DFT results

RuIr3Ga4 (Im-3m), (321) surface by DFT (r2SCAN) => surface energy σ 1.9 J m⁻²
PbSm2ZrO7 (P-4m2), (101) surface by DFT (r2SCAN) (remark: may be polar) => surface energy σ 1.1 J m⁻²
Na15AuMo8O32 (C2/m), (110) surface by DFT (r2SCAN) => surface energy σ 0.6 J m⁻²
(0001) LiTaB3 surface (R-3m) by r2SCAN+rVV10 => surface energy σ 0.5 J m⁻²